DFT results

wurtzite InN (P63mc, no. 186), Mn_In center | DD-RSH-CAM (remark: an unsure finite-size correction; a less sure level; less sure for a partly filled d or f shell; a charge may not be stable; this method missed its lab check) | (+2/+1) double donor level above the valence band 0.14 eV | (+2/+1) double donor level below the conduction band 0.54 eV
alpha-quartz SiO2, Al_Si-N_O associate, most stable configuration of each charge state | r2SCAN (remark: its two charges lie on unlike sites or axes; not checked against measurements) | (+1/0) donor level above the valence band 0.47 eV
alpha-NbO2 (I41/a), interstitial Na | DD-RSH-CAM (remark: a lower state may be missing; this method missed its lab check) | (+1/0) donor level above the valence band 1.19 eV | (+1/0) donor level below the conduction band 0.34 eV
4H-SiC (P63mc), Si on C's site next to interstitial H, on the quasi-cubic site of C, net spin 1 μB at charge 0 and 0 μB at charge -1, in a metastable form at charge 0 | DD-r2SCAN (remark: one charge is never the lowest (negative U)) | (0/-1) acceptor level above the valence band 1.62 eV | (0/-1) acceptor level below the conduction band 1.89 eV
Al7 B1 N8 (Cm, no. 8), Ca_Al center, ordered alloy, Wyckoff position 4b, coordinated by 4 N at an average distance of 1.90 Å | r2SCAN with HSE06 band edges + a polaron self-interaction correction (remark: a lower state may be missing; the host's gap may be too narrow; this method missed its lab check) | (0/-1) acceptor level above the valence band 1.48 eV | (0/-1) acceptor level below the conduction band 3.60 eV
hexagonal La2O3 (P-3m1, no. 164), Fe_La center | DD-RSH-CAM (remark: less sure for a partly filled d or f shell; r2SCAN misplaces the host's 4f levels; the host's gap may be too wide; this method missed its lab check) | (+3/+2) triple donor level above the valence band 1.54 eV | (+3/+2) triple donor level below the conduction band 4.69 eV | (+2/0) transition level above the valence band 1.70 eV | (+2/0) transition level below the conduction band 4.53 eV | (0/-1) acceptor level above the valence band 4.16 eV | (0/-1) acceptor level below the conduction band 2.07 eV
an adatom of Pt on free-standing monolayer 1T-ZrS2 | r2SCAN+rVV10 (remark: one charge is never the lowest in HSE06 (negative U); such values missed their lab check) | (+1/0) donor level above the valence band 0.14 eV | (+1/0) donor level below the conduction band 1.39 eV | Fermi-level position of the +1/0 charge-state transition, with the vacuum level as zero -6.66 eV
extra Co atom in amorphous SiOₓ with x = 1.75, energetically preferred site of each cell, arithmetic mean over cells | DD-PBE0 on r2SCAN geometries (remark: not checked against measurements; the glass is a bond-switching model; charge or spin leaves the guest in some cells; this method may prefer other sites) | (+3/+2) triple donor level above the valence band 0.23 eV
C-type Dy2O3, Rh atom occupying a Dy lattice site, 8a site, CN = 6 (O), d_avg = 2.28 Å | r2SCAN with HSE06 band edges (remark: less sure for a partly filled d or f shell; a charge may not be stable; an unsure finite-size correction; the host's gap may be too narrow) | (-3/-4) transition level above the valence band 5.23 eV | (-3/-4) transition level below the conduction band 0.22 eV
Si2N2O (Cmc21), C on N's site next to a vacancy of O, in its lowest form at each charge | DD-r2SCAN (remark: not checked against measurements) | (0/-1) acceptor level above the valence band 3.67 eV | pressure coefficient of ε(0/-1) − EV 17 meV/GPa | d[EC − ε(0/-1)]/dP 46 meV/GPa
calcium fluoride CaF2 (Fm-3m, no. 225), Ba_Ca center | r2SCAN with HSE06 band edges (remark: the host's gap may be too narrow) | (0/-1) acceptor level above the valence band 9.31 eV | (0/-1) acceptor level below the conduction band 0.14 eV
InAl3As4 (P-43m), interstitial Si, an ordered alloy | HSE06 (remark: a charge may not be stable; a lower state may be missing; this method missed its lab check) | (0/-2) transition level above the valence band 1.92 eV | (0/-2) transition level below the conduction band 0.23 eV